First-principles data

| Formula | Symmetry | Case | observed | Theory | Remark | Result |
|---|---|---|---|---|---|---|
| AlBN₂ | Pmc2₁ | - | - | hybrid DFT (HSE06) | - | theoretical band gap 5.4 eV |
| SiGe | P1̄ | B-for-Si substitution (BSi) (next to 1 Ge and 3 Si), 1 out of 16 | - | SevenNet-l3i5 (machine-learned potential) | - | substitution energy 0.5 eV |
| CuPt-ordered GaInP₂ (112̄0) | - | 4.0 Å thick | - | PBEsol+D3(BJ) | - | ionization energy 5.5 eV |
| zinc-blende GaN (110) | F4̄3m | 11.3 Å thick | bulk GaN (zincblende, F-43m): band gap 3.3 eV (0 K) | PBE0@PBE | - | theoretical smallest direct gap 3.292 eV |
| GaAl₃O₆ | R3 | neutral interstitial H atom (Hᵢ), 40-atom simulation cell, with respect to the elemental phases | - | WC | doubtful: it includes the strain energy of another functional's geometry | formation energy 3.4 eV |
| Ga₂In₃P₄As | Cm | Si-for-P substitution (SiP) (site 2 of 4), 1 out of 12 | - | PW91 | - | theoretical gap between filled and empty levels 0.000 eV |
| Zr₃HfN₄ | P3̄m1 | Ti-for-Zr substitution (TiZr) (site 1 of 3), 5.56% Ti substitution | - | DFT-PBEsol | - | lattice constant a 3.144 Å; lattice constant c 21.66 Å; mean distance from the doped site to its 6 nearest neighbours 2.222 Å; change in volume per atom -0.785 % |
| TaSiC₂ | P6₃mc | - | - | DFT-PBE | - | lattice constant a 3.212 Å; lattice constant c 11.13 Å |
| Al₂NP (112̄0) | R3m | 10.3 Å thick | - | hybrid DFT (HSE06) | - | ionization energy 5.3 eV |
| AuAgO | Cmme | neutral Au antisite on the Ag site (AuAg), 24-atom simulation cell, with respect to the elemental phases | - | DFT-PBE | doubtful: it includes the strain energy of another functional's geometry | formation energy 0.4 eV |
| AlGaN₂ | P3m1 | neutral Al vacancy (VAl) (site 1 of 3), 48-atom host supercell | - | hybrid DFT (HSE06) | - | theoretical widest gap near the Fermi level 1.066 eV; theoretical gap between filled and empty levels 0.861 eV; net spin moment of the cell 3 μB; largest spin moment on one atom 0.582 μB |
| Hf3ZrSe8 | P-3m1 | I substituting for Se (site 1 of 4), 12.5% I | - | PBE+D3(BJ) | - | lattice constant a 3.724 Å; lattice constant c 24.80 Å; mean distance from the doped site to its 3 nearest neighbours 2.942 Å; change in volume per atom 2.286 % |